First-principles data

formula	space group	case	method	remark	result
Al-for-Si substitution at the (110) twin interface in MnP-type NiSi	-	one solute atom per 0.68 nm²	RPBE	not checked against measurements	segregation energy from a substitutional site in bulk NiSi (negative if bound) (most stable site) -0.29 eV
decomposition of surface-bound SiH2Cl2 to surface-bound SiHCl2 and hydrogen adatom on Rh(111)	-	-	r2SCAN+rVV10//rev-vdW-DF2	the same calculation in rev-vdW-DF2 missed its lab check; it probably has a faster way to split; no saddle was found on the path; the slab's lower magnetic state isn't used; a reactant or product has no intact minimum	energy of the proposed path's top relative to the gas-phase reactant -0.44 eV
amorphous Ta2O5 with 4.7 OH per nm²	-	reaction [C4H9S]* + Hf(NMe2)4 → NMe2* + [C4H9S]Hf(NMe2)3 (Hf(NMe2)4 = tetrakis(dimethylamido)hafnium) at a full inhibitor layer of butanethiol (bound by BuSH + OH* → C4H9S* + H2O; 3.1 per nm²), less one molecule per cell,, 1.27 nm² cell	rev-vdW-DF2//r2SCAN+rVV10	not checked against measurements; one patch of a glass that a learned potential made; the slab has a lower form	reaction energy (from the separated reactants to the adsorbed products) -1.20 eV; reaction energy (from the separated reactants to the separated products) -0.26 eV
amorphous HfO2 with 6.7 OH per 100 Å² of surface	-	reaction O-[C4H12NSi]* + HfCp(NMe2)3 → O-Hf(C5H5)(NMe2)2* + [C4H12NSi]NMe2 (HfCp(NMe2)3 = (cyclopentadienyl)tris(dimethylamido)hafnium) at a full inhibitor layer of bis(dimethylamino)dimethylsilane (bound by SiMe2(NMe2)2 + H* → SiC4H12N* + C2H7N; 1.7 per nm²), 1.19 nm² cell	optB88-vdW//r2SCAN+rVV10	not checked against measurements; a higher saddle may lie on the way; an unconfirmed saddle; one patch of a glass that a learned potential made; other bonds change too	transition-state energy (relative to the separated reactants) 1.04 eV; activation barrier (from the adsorbed state) 2.05 eV
the gas-phase dissociation IrCp(CO)(PH3) → IrCp(CO) + PH3	-	-	PBE0-D3(BJ)//ωB97X-D3(BJ)	not checked against measurements; a ground state's spin is unsure	bond dissociation energy at 0 K 2.55 eV
gas-phase ion-pair formation e⁻ + AlMe → Al⁺ + CH3⁻ + e⁻	-	-	B2GP-PLYP-D3(BJ)//ωB97X-D3(BJ)	not checked against measurements	thermochemical threshold energy at 0 K 8.90 eV
orthorhombic Pca2_1 Hf0.5Zr0.5O2 doped with Ge on 3.12% of the cation sites, with uncompensated vacancies on 1.56% of the O sites	-	stress-free, one quasi-random Zr16Hf15GeO63 cell, uniform polarization reversal with the polar and spacer layers swapping roles	HSE06 on r2SCAN+rVV10 geometries	another path to the same state is lower	computed band gap (at the transition state) 3.82 eV
two-atom system of uncharged Ne and Sb in free space	-	lowest electronic state found, the interaction energy over the bare nuclei's repulsion	scalar-relativistic r2SCAN	not checked against measurements	screening function (0.2 Å apart) 0.252; screening function (0.25 Å apart) 0.194; screening function (0.3 Å apart) 0.154; screening function (0.35 Å apart) 0.125; screening function (0.4 Å apart) 0.103; screening function (0.45 Å apart) 0.0835
amorphous SiO2 with 4.1 OH per nm²	-	reaction Mo(CO)6 → Mo(CO)5* + CO at a full inhibitor layer of benzotriazole (bound by benzotriazole + OH* → C6H4N3* + H2O; 2.1 per nm²), 1.45 nm² cell	ωB97M-V//r2SCAN+rVV10	not checked against measurements; one patch of a glass that a learned potential made; the slab has a lower form	transition-state energy (relative to the separated reactants) 0.56 eV; activation barrier (from the adsorbed state) 1.34 eV; shift of the transition-state energy by the inhibitor (inhibited less uninhibited surface, each at its best site) 0.35 eV; reaction energy (from the separated reactants to the adsorbed products) 0.08 eV; reaction energy (from the separated reactants to the separated products) 0.31 eV
bare Cu(111)	-	isopropoxodimethylaluminium adsorbed on a full inhibitor layer of acetylacetone (enol) (bound by Hacac → C5H7O2* + ½ H2; 2.7 per nm²), less one molecule per cell,, 1.48 nm² cell, gas at 10 Pa	transition-state theory on r2SCAN+rVV10	not checked against measurements; with estimated vibrations	log10 of the equilibrium fractional coverage by the intact molecule, ignoring reactions (250 °C) 0.0
the gas-phase dissociative electron attachment e⁻ + ZnBrI → ZnI + Br⁻	-	-	PBE0-D3(BJ)//ωB97X-D3(BJ)	not checked against measurements	thermochemical threshold energy at 0 K 0.48 eV
oxygen vacancy near the a-Al2O3/a-InGaZn4O7 interface	-	0.2 Å into the amorphous Al2O3 from interface 1, at a site bonded to 1 Al + 1 Ga + 2 Zn	TASK	one site in one model; a nearby site is lower; a lower state of another sort isn't counted; not converged with the cell's size; a lower structure may be missing; the same calculation in HSE06 missed its lab check	transition level above valence band of amorphous InGaZn4O7 (+2/0) 1.81 eV
TaC	No. 225	substitutional Au impurity at the C site	RPBE on r2SCAN geometries	not checked against measurements	solution energy (against bulk Au and diamond) 5.39 eV
Cl⁻ + HfH2Cl⁺ ion-pair channel of gas-phase HfH2Cl2 under electron impact	-	-	ωB97M-V//ωB97X-D3(BJ)	not checked against measurements	thermochemical threshold energy at 0 K 9.35 eV
H_i at the RuAl(110)/Ti(0001) CSL interface	-	one solute atom per 1.26 nm², matched at 10:18 surface cells, rotated by 5.3°, Ti strained by -2.2% and -4.2%	RPBE	the same calculation in r2SCAN missed its lab check; an idealized interface, with no sites tried inside the Ti; the conductor would break within itself first	Rice-Wang change in the work of separation per solute atom (negative if embrittling) (solute on the Ti fracture surface) -0.71 eV
CH3CHCHC(CH3)O adsorbed on the Al/Sc-terminated Al3Sc(111) surface	-	-	rev-vdW-DF2	this method missed its lab check	adsorption energy (negative if bound) -2.26 eV; formation energy (against CH4(g), H2O(g) and H2(g)) 3.14 eV
gas-phase ion-pair formation e⁻ + Ge(allyl)2 → Ge(allyl)⁺ + allyl⁻ + e⁻	-	-	r2SCAN-D4//ωB97X-D3(BJ)	not checked against measurements	thermochemical threshold energy at 0 K 8.21 eV
the gas-phase reaction Cd(NEt2)2 → Cd(NHEt)(NEt2) + C2H4	-	-	transition-state theory on r2SCAN-D4//PBE0-D3(BJ)	not checked against measurements; a lower saddle may have been missed	log10 of the high-pressure rate constant in s⁻¹ (200 °C) -12.7; log10 of the high-pressure rate constant in s⁻¹ (300 °C) -8.1; log10 of the high-pressure rate constant in s⁻¹ (400 °C) -4.9
hydrogen-covered Si0.25Ge0.75 (001) surface with 2×1 periodicity, apart from the reaction site, with in-plane lattice constrained to silicon (ε = −3.0%)	-	reaction SiHCl3(g) → SiHCl2* + Cl* (dissociative adsorption) at the two atoms of one dimer (bare Si and bare Si), 2.36 nm² cell	transition-state theory on HSE06-D3(BJ)//r2SCAN+rVV10	r2SCAN+rVV10 missed its lab check on barriers; a barrierless path may exist; one random arrangement of the alloy	log10 of the rate of crossing the barrier in s⁻¹ (from the gas at 1 Torr, per free site, 300 °C) 3.8; log10 of the rate of crossing the barrier in s⁻¹ (from the gas at 1 Torr, per free site, 400 °C) 3.4; log10 of the rate of crossing the barrier in s⁻¹ (from the gas at 1 Torr, per free site, 500 °C) 3.1; log10 of the rate constant of crossing the barrier in s⁻¹ (from the adsorbed state, 300 °C) 9.9; log10 of the rate constant of crossing the barrier in s⁻¹ (from the adsorbed state, 400 °C) 10.2; log10 of the rate constant of crossing the barrier in s⁻¹ (from the adsorbed state, 500 °C) 10.4
oxidation of the silicon–hydrogen bond of SiHF2-H with H2O2 in aqueous medium	-	3 further explicit waters, etchant at 1 mol/L, multistep oxidation	B3LYP-D4/C-PCM	this method missed its lab check	Gibbs energy rise at 25 °C (between the two points that set ωB97M-V's barrier) 70.8 kJ/mol
ordered Hf0.5Zr0.5O2	No. 7	H–Al defect pair (H_i–Al_Zr), polar orthorhombic phase, Hf and Zr in alternate (001) planes, charge 0, C1 symmetry, local vibrational mode: the 2nd highest of 2 found about its light atoms, a bend or wag of H across its bond to O	PBEsol at r2SCAN's lattice	further local modes may be missing	harmonic wavenumber 1095 cm-1
bare α-Al2O3 (0001) substrate	-	surface O atom (bonded to 3 Al, and to Zr of the adsorbate; level with the adsorbate-free surface's top heavy atom) beside intact adsorbed ZrCp(NMe2)3, coverage 0.73 per nm²	PBEsol ΔSCF on r2SCAN+rVV10 geometries	its lab check passed, but had no case like this; partly dissociated, with a bond stretched by over 18%; at best metastable, as a reacted form is lower	core-level O 1s binding energy (from the vacuum level of the adsorbate-free surface, calibrated to one measured line) 536.14 eV; core-level O 1s binding-energy shift (relative to the substrate's own line) 0.68 eV
wurtzite-structure GaN containing 12.5 at.% magnesium and 12.5 at.% silicon relative to total cations	-	stress-free, one quasi-random Ga36Mg6Si6N48 cell, uniform polarization reversal through the layered hexagonal structure	r2SCAN+rVV10	not checked against measurements	switching barrier 424.4 meV per formula unit; energy of the reversed state relative to the start, with the dopants left in place 1.7 meV per formula unit; spontaneous polarization (half the charge switched along c) 134.7 μC/cm²
Ru(0001)-(1×1)-H with H in fcc sites	-	reaction BuSH → SH* + C4H9* (BuSH = butanethiol), 1.01 nm² cell, gas at 10 Pa	transition-state theory on rev-vdW-DF2//r2SCAN+rVV10	this method missed its lab check on sticking probabilities; the product can fall back, so it assumes a further step that takes 1 s; with estimated vibrations	log10 of the net rate per site in s⁻¹, ignoring competing reactions (150 °C) -15.8; log10 of the net rate per site in s⁻¹, ignoring competing reactions (250 °C) -15.4; log10 of the net rate per site in s⁻¹, ignoring competing reactions (350 °C) -15.2; log10 of the net rate per site in s⁻¹, ignoring competing reactions (450 °C) -14.9